First-principles data

compound, symmetry, system, theory, remark, result
a-Si:H with 10 at.% H (H12Si108 model), -, "reaction Si-H + HF → Si-F + H2 of one molecule with one Si-H bond, reaction at the bond whose TS lies lowest of those examined", r2SCAN on r2SCAN+rVV10 geometries, "barely checked against measurements; a learned potential made the glass; probably about 0.2 eV too low, to judge by coupled cluster on molecules", energy barrier relative to the most stable pre-reaction complex at the bond 1.32 eV
"XeF2 on mono-F-terminated Si(100)-(2×1), both dimer atoms carrying one F each", -, associative (non-dissociative) adsorption at 0.85 nm⁻², RPBE-D3//r2SCAN+rVV10, "not checked against measurements; at best metastable, as a reacted form is lower in r2SCAN+rVV10", adsorption energy (negative if bound) -0.43 eV
CH3CH2CHCH2(a) → CH3CHCHCH2(a) + H(a) on the Rh(111) facet, -, -, rev-vdW-DF2, not checked against measurements, "reaction energy relative to isolated adsorbed species, without coadsorbate interactions -0.49 eV"
amorphous InGaZnO4 (cooled at 270 K/ps), -, "O atom (bonded to 1 In, 1 Ga and 2 Zn; to 1 In, 1 Ga and 1 Zn without the defect; 3.40 Å from the defect) at interstitial H (charge +1; as a hydroxyl; nearest metals In at 2.7 Å, Zn at 2.8 Å, In at 2.8 Å, In at 3.1 Å and In at 3.1 Å)", LAK on r2SCAN geometries, such values missed their lab check; a learned potential made the glass; includes a lasting rearrangement of the glass, ¹⁷O quadrupolar coupling constant C_Q 3.11 MHz
amorphous La2O3 film on amorphous HfO2, -, mean line of the regular Hf atoms inside the amorphous HfO2 in a stack, r2SCAN ΔSCF on HSE06 geometries, one small model of the interface, Hf 4f binding energy measured from the amorphous La2O3 valence-band maximum minus that of gaseous HfF4 measured from the vacuum level -10.24 eV
pristine Cu(111), -, "reaction Ru(EtCp)2 → C14H17Ru* + H* (by C-H scission; Ru(EtCp)2 = bis(ethylcyclopentadienyl)ruthenium) at a full inhibitor layer of 3-hexyne (bound by hexyne → C6H9* + ½ H2; 2.7 per nm²), less one molecule per cell,, 1.48 nm² periodic slab, gas held at 10 Pa", transition-state theory on optB88-vdW//r2SCAN+rVV10, "not checked against measurements; assumes that the H is carried off; the inhibitors move aside, over an unknown barrier; with estimated vibrations", "log10(net TOF / s⁻¹) at 150 °C, without competing reactions -7.0; log10(net TOF / s⁻¹) at 250 °C, without competing reactions -5.8; log10(net TOF / s⁻¹) at 350 °C, without competing reactions -4.9"
monoclinic hafnium oxide, "P2_1/c, #14", "Pd dopant on a Hf site (Pd_Hf), ground-state configuration in each charge state", DD-r2SCAN, not checked against measurements, "relaxation volume for q = -2, EF at the VBM 5.9 Å3; Ω_rel for q = -2 with EF at the conduction-band minimum 3.4 Å3; dΔE_f/dε for (001) in-plane biaxial strain (positive in tension), q = -2, εF = 0 at the VBM -192 meV/%; strain derivative of the defect formation energy under uniaxial tension along [100], charge state -2, Fermi level at the VBM -85 meV/%"
an isolated pair of neutral H and Rh atoms, -, "lowest electronic state found, relative to the separate atoms", scalar-relativistic Hartree-Fock, not checked against measurements, interaction energy ΔE_int at 1.2 Å 0.667 eV; interaction energy ΔE_int at 1.3 Å -0.391 eV
α-cristobalite SiO2(101) with 4.9 Q³ silanols/nm², -, "Hf atom (in Cl2HHfO; bonded to O and 2 Cl, and to 2 O of the surface) of the adsorbed product of the step O-HfCl3* + H2O → O-HfCl2(OH)* + HCl (earlier: HfCl4 binds at O-H and loses Cl as HCl), coverage 0.61 × 10¹⁴ cm⁻²", HSE06 ΔSCF on r2SCAN+rVV10 geometries, not checked against measurements; the product may have lower forms; less sure for a transition metal in a compound, hafnium 4f7/2 core-electron binding energy shift (ΔCEBE) from Hf bonded to 4 Cl in gaseous HfCl4 -0.94 eV
the gas-phase ion-pair formation e⁻ + Ru(C2Me2)(CO)4 → Ru(CO)4⁻ + MeC≡CMe⁺ + e⁻, -, C2Me2: 2-butyne, r2SCAN-D4//ωB97X-D3(BJ), not checked against measurements, "Eth (thermochemical, 0 K) 7.99 eV"
bare α-Al2O3(0001), -, "N atom (in C3H8N; bonded to 2 C, and to Al of the surface) of the adsorbed product of the step Hf(NEtMe)4 → Hf(NEtMe)3* + NEtMe*, coverage 0.73 per nm²", r2SCAN ΔSCF on r2SCAN+rVV10 geometries, not checked against measurements; the product may have lower forms, "N 1s BE shift with respect to N attached to 2 C and one Hf in gas-phase tetrakis(ethylmethylamino)hafnium -1.35 eV; N 1s core-level shift in the initial-state approximation, referenced to N bonded to 2 C and one Hf in the free Hf(NEtMe)4 molecule -1.08 eV; screening contribution to the N 1s binding energy shift with respect to N bound to 2 C and Hf in gaseous TEMAH -0.27 eV"
gaseous TaCl2(OMe), -, name: dichloro(methoxo)tantalum, r2SCAN-D4//ωB97X-D3(BJ), -, S–T gap E_triplet − E_singlet (without ZPVE) 0.08 eV
"Mo(110), with half a layer of O in threefold hollows (2×1)", -, "reaction Ru(dmbd)(CO)3 → C9H9O3Ru* + H* (by C-H scission, on the surface's metal atoms; Ru(dmbd)(CO)3 = tricarbonyl(2,3-dimethylbutadiene)ruthenium), 1.12 nm² cell, gas at 10 Pa", transition-state theory on r2SCAN+rVV10, this method missed its lab check on sticking probabilities; assumes that the H is carried off; includes a rearrangement of the surface; with estimated vibrations, "log10(net TOF / s⁻¹) at 150 °C, without competing reactions -8.2; log10(net TOF / s⁻¹) at 250 °C, without competing reactions -4.1; log10(net TOF / s⁻¹) at 350 °C, without competing reactions -1.3; log10(net TOF / s⁻¹) at 450 °C, without competing reactions -0.2"
Ru(CO)4* dissociation to Ru(CO)3* + CO* over the Ru/Si-terminated CsCl-type RuSi(110) slab, -, -, harmonic transition-state theory on optB88-vdW//rev-vdW-DF2, the same calculation in rev-vdW-DF2 missed its lab check on barriers; an earlier saddle may be higher; it probably has a faster way to split; no saddle was found on the path, "log10(kf/s⁻¹) at 200 °C 10.1; log10(kf/s⁻¹) at 300 °C 10.7; log10(kf/s⁻¹) at 400 °C 11.2; log10 of the reverse rate constant in s⁻¹ at 300 °C, per site at unit coverages 7.2; log10 of the reactive sticking coefficient at 300 °C 0.0"
Al_i in amorphous SiO2, -, "q = 0, mean over supercells", r2SCAN+rVV10 on r2SCAN geometries, not checked against measurements; a learned potential made the glass; a lower path may be missing; charge or spin leaves the guest in some cells, ΔE‡ for 10 Å migration from the lowest-energy site 2.59 eV
reaction CoCp(CO)2(g) + 2 SiHCl3(g) + 1/2 H2(g) → CoSi(s) + SiCl4(g) + CpH(g) + 2 CO(g) + 2 HCl(g), -, -, rev-vdW-DF2, "this method missed its lab check, putting depositions too far uphill", electronic energy of reaction 2.04 eV; reaction free energy at 200 °C with each gas at 1 bar 0.37 eV; reaction free energy at 300 °C with each gas at 1 bar 0.04 eV; reaction free energy at 400 °C with each gas at 1 bar -0.28 eV